DFT results

cubic boron arsenide (#216), substitutional Sb impurity at the B site, sublattice concentration 1/27
functional: SevenNet-l3i5 (machine-learned potential)
substitution energy E$_{sub}$: 1.85 eV